Task: estimate the PBE result for rhombohedral V2O3 (under uniaxial strain of +1% in the [1-100] direction).
Answer: c-axis length 14.11 Å, calculated density 5.032 g/cm³, average nearest-neighbor distance 1.972 Å, minimum first-shell distance around O 1.971 Å, d_max from O to its first coordination shell 2.051 Å and average lateral strain -0.306 %
When unstrained V2O3 (corundum, R-3c) is measured, the density is 4.87 g/cm³ (given as specific gravity). When unstrained V2O3 (karelianite, R-3c) is measured, a = 4.954, c = 14.008 Å.

Task: estimate the PET-OMat-S (machine-learned potential) result for ordered CoGa0.5Al0.5 (space group P4/mmm, no. 123) (+3% strain along [110], no Poisson relaxation).
Answer: strain energy 9.436 meV per atom and applied uniaxial stress (σ > 0 for tension) 8.230 GPa

Q: What does PBEsol give for LaPd2Ge2 (space group I4/mmm, no. 139) (under uniaxial strain of -3% in the [001] direction)?
A: The density of states N(E) averaged over approximately EF ± 0.2 eV is 0.508 states/eV per atom, the strain energy is 5.486 meV per atom and the applied uniaxial stress (σ > 0 for tension) is -2.918 GPa.

Task: estimate the PBE result for B2 NiAl (space group Pm-3m, no. 221) (under uniaxial strain of +3.6% in the [001] direction).
Answer: density of states N(E) averaged over approximately EF ± 0.2 eV 0.434 states/eV per atom, average Fermi velocity 6.771 10⁵ m/s and applied uniaxial stress (σ > 0 for tension) 3.316 GPa